a free-standing (111) film of 5 cation layers cut from polar orthorhombic (Pca21) HfO2 (polar axis c, with 3 NH3 taken up on each face per 45 Å² cell) was studied in one-shot HSE06 on r²SCAN+rVV10 orbitals and geometries (remark: not checked against measurements; includes the effect of the field from its faces' net charge), where its excess energy per surface area (mean of both faces, relative to the crystal and free NH3 at 0 K) equals 0.532 J/m², its energy relative to the bulk monoclinic (P21/c) phase and free NH3 at 0 K equals 221.1 meV per cation and its energy change from the bare film (per NH3 taken up, negative if favorable) equals -0.770 eV.
Within HSE06 on r²SCAN+rVV10 geometries, a substrate-free Hf0.5Zr0.5O2 film with a thickness of 3 cation layers, cut parallel to the (111) plane of the polar Pca21 crystal (polar direction c, Hf/Zr/Hf/Zr plane sequence, each surface loses 4 O per 45 Å² cell and gains 2 F per O lost) (remark: not checked against measurements; includes the effect of the field from its faces' net charge; it may have no barrier to the lower form; only metastable) is found to have an excess energy per surface area (mean of both faces, relative to the crystal and free HF and H2O at 0 K) of -0.737 J/m², an energy relative to the bulk monoclinic (P21/c) phase and free HF and H2O at 0 K of -281.6 meV per cation and an energy change from the bare film (per O replaced by 2 F, taking up HF and giving off H2O, negative if favorable) of -1.396 eV.